## TaMoSe2Te2 in P3m1, +0.8% biaxial strain in the (0001) plane
r²SCAN+rVV10 results
lowest q = 0 optical phonon frequency ν_opt (minus sign if imaginary): 19.73 cm-1

## PbSb₂S₄ in R-3m, no. 166
r²SCAN+rVV10 results
lowest q = 0 optical phonon frequency ν_opt (minus sign if imaginary): 33.34 cm-1